Simulation summary

Task: estimate the r2SCAN result for Y10Ge5Sb (space group Amm2).
Answer: G 53 GPa and Young's modulus 128 GPa

Task: estimate the r2SCAN result for Ba8O7(O2) (space group P4/mbm).
Answer: G 37 GPa and Young's modulus 95 GPa

Task: estimate the r2SCAN+U result for MnTa2O6 (space group P42/mnm).
Answer: G 89 GPa and Young's modulus 231 GPa

Q: What does r2SCAN give for Al3Mo7N12 (space group P312)?
A: The G is 177 GPa and the Young's modulus is 439 GPa.

Q: What does r2SCAN give for Zr2(CN2)N2 (space group P21/c)?
A: The G is 62 GPa and the Young's modulus is 157 GPa.

Q: What does r2SCAN+rVV10 give for Sr2CaF6 (space group Immm)?
A: The G is 38 GPa and the Young's modulus is 98 GPa.

Q: What does r2SCAN give for Cr3Nb9S16 (space group P-3m1)?
A: The G is 63 GPa and the Young's modulus is 155 GPa.

Q: What does r2SCAN+rVV10 give for In3SbSe3 (space group Pm)?
A: The G is 13 GPa and the Young's modulus is 34 GPa.

Task: estimate the r2SCAN result for corundum-type Ti2O3 (space group R-3c).
Answer: G 96 GPa and Young's modulus 254 GPa
Measurements on Ti2O3 (R-3c) find a shear modulus of 94.5 GPa.

Task: estimate the r2SCAN result for K2Sc12Ge3P2S10 (space group C2/m).
Answer: G 38 GPa and Young's modulus 93 GPa

Q: What does r2SCAN+U give for WO2 (space group P42/mnm)?
A: The G is 99 GPa and the Young's modulus is 264 GPa.

Task: estimate the r2SCAN result for Sc5Ir4Ga (space group Cmmm).
Answer: G 75 GPa and Young's modulus 194 GPa

Q: What does r2SCAN+rVV10 give for ordered Hg0.25Zn0.75S (space group P63mc)?
A: The G is 27 GPa and the Young's modulus is 73 GPa.

Q: What does r2SCAN give for NaInSe2 (space group R-3m)?
A: The G is 27 GPa and the Young's modulus is 67 GPa.

Q: What does r2SCAN give for Ca4PtGe3 (space group Imm2)?
A: The G is 34 GPa and the Young's modulus is 83 GPa.

Task: estimate the r2SCAN+rVV10 result for Ge5Te2 (space group P-3m1).
Answer: G 27 GPa and Young's modulus 70 GPa

Q: What does r2SCAN give for NaTi3Ru2IrAlBi (space group I-4m2)?
A: The G is 53 GPa and the Young's modulus is 131 GPa.

Q: What does r2SCAN+rVV10 give for CuAlBr4 (space group Pna21)?
A: The G is 9 GPa and the Young's modulus is 23 GPa.

Task: estimate the r2SCAN result for Ge5Si (space group Cmc21).
Answer: G 58 GPa and Young's modulus 139 GPa

Q: What does r2SCAN+rVV10 give for ordered PtGa0.5Al0.5 (space group P21)?
A: The G is 75 GPa and the Young's modulus is 201 GPa.

Q: What does r2SCAN+rVV10 give for CsZr12Si12Te7Se5I (space group Amm2)?
A: The G is 37 GPa and the Young's modulus is 89 GPa.

Q: What does r2SCAN+rVV10 give for LiAgAl2Se4 (space group I-4)?
A: The G is 19 GPa and the Young's modulus is 50 GPa.

Task: estimate the r2SCAN result for CaScHf3N5 (space group C2/m).
Answer: G 166 GPa and Young's modulus 400 GPa

Q: What does r2SCAN give for ScZrRu4Al4 (space group Cmmm)?
A: The G is 98 GPa and the Young's modulus is 248 GPa.